Simulation summary

the gas-phase abstraction Ir(MeCp)(chd) + F → Ir(cyclo[CH2CHCHCHCHCH])(MeCp) + HF, chd: 1,3-cyclohexadiene | ωB97X-D3(BJ) | Ir Hirshfeld charge (first product) 0.15 e | r(F–H) for the bond formed in the second product 0.93 angstrom | second-product Mayer bond order for the newly created F–H bond 0.97 | Hirshfeld charge of the fluorine atom in the second product -0.22 e
(101)-oriented alpha-cristobalite SiO2 with a silanol number of 4.9 OH/nm2 (all single silanols), reaction Al-O-H* + Zr(NMe2)4 → Al-O-Zr(NMe2)3* + HNMe2 (next cycle's ligand exchange; following O-H* + AlMe3 → O-AlMe2* + CH4 and then O-AlMe2* + H2O → O-AlMe(OH)* + CH4 and then O-AlMe(OH)* + H2O → O-Al(OH)2* + CH4; the grafted Al is bonded to one O and one OH of the surface), slab area 1.63 nm² per cell | HSE06-D3(BJ)//r²SCAN+rVV10 (remark: r2SCAN+rVV10 missed its lab check on barriers; a lower path may exist; other bonds change too; the starting surface has a lower form) | E_a (from the adsorbed state) 0.59 eV | transition-state energy relative to the separated reactants -1.71 eV | reverse barrier height measured from the adsorbed product state 1.30 eV | maximum rise in energy from any state to a later one on the full reaction and desorption profile 1.77 eV
W on Ga's site with added H near the interface of amorphous Al2O3 on β-Ga2O3(-201), 0.3 Å from interface 1 on the β-Ga2O3 side | DFT-r2SCAN (remark: one site in one model; a metastable level in HSE06; includes a wider rearrangement of the stack; its depth differs with its charge; not checked against measurements) | (-1/-2) CTL referenced to the VBM of β-Ga2O3 2.92 eV
reaction Ru(PhEt)(chd)* → Ru(chd)* + PhEt* on Ru(0001) precovered with 7.5 CO per nm², 1.59 nm² cell, PhEt: ethylbenzene, chd: 1,3-cyclohexadiene | optB88-vdW//rev-vdW-DF2 (remark: the same calculation in rev-vdW-DF2 missed its lab check on clean surfaces' barriers; the clean surface's value is doubtful; DFT didn't follow the whole path; the saddle is mainly another motion than the bond's breaking) | change in apparent activation energy relative to the clean surface, both measured from the gas phase -0.05 eV